## monoclinic PbS4Tl2Zr in C2/c, monoclinic
r²SCAN+rVV10 results
net magnetic moment μ: 0.00 μB/atom

## rhombohedral IrLa2 in R-3m, rhombohedral
revTPSS results
net magnetic moment μ: 0.00 μB/atom

## trigonal CdCs2Pt in P-3m1, trigonal
GGA-PBEsol results
net magnetic moment μ: 0.00 μB/atom

## Hf5Pb2C4 in P-3m1
r²SCAN results
net magnetic moment μ: 0.00 μB/atom

## InNbO3 in R-3
r²SCAN results
net magnetic moment μ: 0.00 μB/atom

## monoclinic Al3Ba4N2O18SiSr3Y5 in Pm, monoclinic
r²SCAN results
net magnetic moment μ: 0.00 μB/atom

## trigonal Ag2RbSe2 in P-3m1, trigonal
r²SCAN results
net magnetic moment μ: 0.00 μB/atom

## trigonal AsCo2O6Ta in P-3, trigonal
r²SCAN+U+rVV10 results
remark: the magnetic order is undecided
net magnetic moment μ: 0.00 μB/atom

## monoclinic KMoO6Ta in P2, monoclinic
HSE results
net magnetic moment μ: 0.00 μB/atom

## orthorhombic RuSnZn in Cmcm, orthorhombic
r²SCAN results
net magnetic moment μ: 0.00 μB/atom

## tetragonal Ga2Pt3Si4 in I4/mmm, tetragonal
r²SCAN results
net magnetic moment μ: 0.00 μB/atom

## trigonal As4CdIn4Te in P-3m1, trigonal
r²SCAN+rVV10 results
net magnetic moment μ: 0.00 μB/atom

## Na2LaAcO2N2H2 in C2/m
PBE0 results
net magnetic moment μ: 0.00 μB/atom

## GeV2MoO10 in P-1
r²SCAN+U results
net magnetic moment μ: 0.00 μB/atom

## half-Heusler HfPbPt in F-43m, cubic
r²SCAN results
net magnetic moment μ: 0.00 μB/atom

## orthorhombic CdGa3GeY2 in Cmcm, orthorhombic
r²SCAN results
net magnetic moment μ: 0.00 μB/atom

## Zr9In4C6 in R-3m
r²SCAN results
net magnetic moment μ: 0.00 μB/atom

## monoclinic Y2Si2O7 (YDS) in P2/c, monoclinic
r²SCAN+rVV10 results
net magnetic moment μ: 0.00 μB/atom

## GdLuGaAlO6 in P21
HSE results
remark: the magnetic order is undecided
net magnetic moment μ: 0.00 μB/atom

## Bi3Cu4O4S4 in I4/mmm
r²SCAN+rVV10 results
net magnetic moment μ: 0.00 μB/atom

## cubic I3PSr3 in I4132, cubic
HSE results
net magnetic moment μ: 0.00 μB/atom

## tetragonal Ag2MgSe4Si in I-42m, tetragonal
HSEsol results
net magnetic moment μ: 0.00 μB/atom

## trigonal C2N4O6SeY6 in P-3m1, trigonal
r²SCAN results
net magnetic moment μ: 0.00 μB/atom

## cubic Li2PPt3 in P4332, cubic
r²SCAN results
net magnetic moment μ: 0.00 μB/atom